At the r2SCAN meta-GGA level, Ac2MgS4 (actinium magnesium sulfide) (Fddd, No. 70) shows an average volume per atom of 30 Å³ per atom.
At the r2SCAN meta-GGA level, Mn2Pd4GaSb (manganese palladium gallium antimonide) (R-3m, No. 166) shows a total magnetic moment per atom of 1.1 μB per atom.